LiMn2TeO6 (Pc, monoclinic) by PBE -> formation energy per atom -1.51 eV/atom
Cu2CdSiS4 (I-42m, tetragonal) by HSEsol -> theoretical lowest direct bandgap 2.34 eV, ρ 4.38 g/cm^3, formation energy with respect to competing phases -28 meV atom⁻¹ [expt.: Cu2CdSiS4 (orthorhombic, Pmn21): band gap = 2.45 eV, density = 4.27 g/cm³ (X-ray density)]
CsTaO3 (Pm-3m) by HSE06 -> theoretical energy band gap 3.11 eV
BaUO4 (P21/c, monoclinic) by r2SCAN -> magnetic moment 0.00 Bohr magnetons per atom
In(OH)3 (Cc, monoclinic) by PBEsol -> magnetic moment 0.00 Bohr magnetons per atom
CrThOsO6 (P312, trigonal) by r2SCAN -> μ_0M (r2SCAN) 0.00 T
RbKGa3 (I4/mmm, tetragonal) by r2SCAN -> ρ 3.90 g/cm^3, formation energy with respect to competing phases 6 meV atom⁻¹, cohesive energy 2.24 eV/atom
half-Heusler VCoSb by PBE -> formation energy per atom -0.17 eV/atom
ZrTi6Ta (P-6m2, hexagonal) by r2SCAN -> formation energy per atom 0.08 eV/atom
NbVO5 (P4/n, tetragonal) by r2SCAN -> ρ 4.03 g/cm^3, formation energy with respect to competing phases 7 meV atom⁻¹, cohesive energy 6.33 eV/atom
half-Heusler UPtSn by r²SCAN+rVV10 -> ρ 12.54 g/cm^3, formation energy with respect to competing phases 12 meV atom⁻¹, cohesive energy 5.92 eV/atom
Ca2Cu2Ga (Immm, orthorhombic) by r2SCAN -> theoretical energy band gap 0.00 eV
NaLiMgO2 (P3m1, trigonal) by r2SCAN -> formation energy per atom -2.15 eV/atom
NiFeCrO4 (Imma, orthorhombic) by r2SCAN -> ρ 5.41 g/cm^3, formation energy with respect to competing phases -37 meV atom⁻¹, cohesive energy 5.32 eV/atom
MnGaAl (P4/mmm, tetragonal) by r2SCAN -> magnetic moment 0.00 Bohr magnetons per atom
Co2MnF6 (Immm) by r²SCAN+rVV10 -> largest atom-resolved magnetic moment 4.33 Bohr magnetons, volume magnetization μ0M 0.00 T, energy of the lowest non-ferromagnetic order relative to the ferromagnetic state -21 meV per magnetic atom
NaMnV2Se4 (R-3m, rhombohedral) by r2SCAN -> magnetic moment 0.00 Bohr magnetons per atom
CsBiTe2 (R-3m, rhombohedral) by PBE -> formation energy per atom -0.63 eV/atom
NaMg3InTe5 (P3m1) by r²SCAN+rVV10 -> formation energy per atom -0.88 eV/atom
Tl2SnF6 (P-3m1) by r²SCAN+rVV10 -> average volume per atom 16.3 Å^3/atom
TaVMn2 (Fm-3m) by r2SCAN -> average volume per atom 12.9 Å^3/atom
LiSmOSe (P4/nmm, tetragonal) by PBE (remark: 4f moments left out) -> magnetic moment 0.00 Bohr magnetons per atom
ZrOTe (P213, cubic) by r²SCAN+rVV10 -> shear modulus μ 44 GPa, Young modulus 117 GPa
Li2MoO3 (C2/m) by r²SCAN+U -> average volume per atom 9.3 Å^3/atom